{"compound": "wurtzite GaN", "space_group": "P63mc", "system": "As on N's site next to Fe on Ga's site, charge -1, spin 2, about C1 symmetry, nucleus: Ga with 4 N at 1.91 to 1.96 Å, 3.15 Å from the atom with the most spin, mean of 2 alike", "method": "r2SCAN on HSE06 geometries", "CQ(⁶⁹Ga) [MHz]": -12.5, "spin density integrated over the atom's Voronoi cell [electrons]": 0.009}